DFT results

compound & symmetry & case & theory & remark & formation energy from the elements [eV per atom] & expt. \\
\hline
CaPb₂Bi₂ & P3̄m1, No. 164 & - & PET-OMAD-S (machine-learned potential) & - & -0.2 & - \\
Y2MgB6 & R-3m & - & revPBE & doubtful: it includes the strain energy of another functional's geometry & -0.4 & - \\
TiTa₂N₃ & P6̄m2, No. 187 & - & MACE-MPA-0 (machine-learned potential) & - & -1.2 & - \\
MgCdBeS₃ & P3m1, No. 156 & - & PET-OMAD-S (machine-learned potential) & - & -0.9 & - \\
half-Heusler TiPdGe & - & - & rSCAN & - & -0.7 & - \\
Pt₄TeS₃ & I4̄2m, No. 121 & - & PET-OMAD-S (machine-learned potential) & - & -0.3 & - \\
Nb₂TaRu₃ & P4/mmm, No. 123 & - & DFT (PBEsol) & - & -0.2 & - \\
TaWMoN₃ & P3m1, No. 156 & - & PW91 & doubtful: it includes the strain energy of another functional's geometry & -0.7 & - \\
ZrNb3C4 & Pmmm & - & PET-MAD-S 1.6 (machine-learned potential) & - & -0.8 & - \\
InB₃P₄ & P4̄3m, No. 215 & - & DFT (PBEsol) & - & 0.0 & - \\
hexagonal TaB₂ & - & - & DFT (r2SCAN) & - & -0.7 & formation enthalpy -209.2 kJ/mol (hexagonal, 298 K) \\
Zr₂TaC₂N & P3̄m1, No. 164 & - & SevenNet-l3i5 (machine-learned potential) & - & -1.1 & - \\
ZrVN & P4/nmm, No. 129 & - & PET-OMAD-S (machine-learned potential) & - & -1.3 & - \\
TiTaMo₂ & Fm3̄m, No. 225 & - & DFT (r2SCAN) & - & -0.1 & - \\
ZnInAlO4 & R3m & - & RPBE & - & -1.9 & - \\
Ba2Mg4Sb3As & Cm & - & PET-OMAD-S (machine-learned potential) & - & -0.8 & - \\
HfSiC₂ & P3m1, No. 156 & - & rSCAN & - & -0.2 & - \\
Al3BN4 & P-43m & - & PET-OMAD-S (machine-learned potential) & - & -1.2 & - \\
Nb₂AsP & P6̄m2, No. 187 & - & PET-MAD-S 1.6 (machine-learned potential) & - & -1.0 & - \\
ZrWSi₂ & P6̄m2, No. 187 & - & DFT (r2SCAN) & - & -0.2 & - \\
Pb₂SSe & P3m1, No. 156 & - & MACE-MPA-0 (machine-learned potential) & - & -0.5 & - \\
HgZn2Te3 & I-4m2 & - & DFT (r2SCAN) & doubtful: it includes the strain energy of another functional's geometry & -0.4 & - \\
TiRu2 & I4/mcm & - & DFT (r2SCAN) & doubtful: it includes the strain energy of another functional's geometry & 0.1 & - \\
Li₆BiSb & Pmmn, No. 59 & 2/2 SL & DFT (PBEsol) & - & -0.6 & - \\
WMoSi₄ & P4/mmm, No. 123 & - & PET-OMAD-S (machine-learned potential) & - & -0.5 & - \\
Cu₂PdH₂ & I4/mmm, No. 139 & - & DFT (PBEsol) & - & 0.0 & - \\
vacancy-ordered double perovskite Cs2WCl6 & Fm-3m & - & DFT (PBEsol) & - & -1.4 & formation enthalpy -1446 kJ/mol (298 K, combustion calorimetry) \\
VNbC₂ & P6̄m2, No. 187 & - & DFT (r2SCAN) & - & -0.5 & - \\
half-Heusler ZrNiGe & - & - & DFT (PBE) & - & -0.8 & - \\
TiMoC & I4₁md, No. 109 & - & DFT (r2SCAN) & - & -0.5 & - \\
VNbCN & Pmm2, No. 25 & - & TPSS & doubtful: it includes the strain energy of another functional's geometry & -0.7 & - \\
Al₂PN & R3m, No. 160 & - & DFT (PBEsol) & - & -0.7 & - \\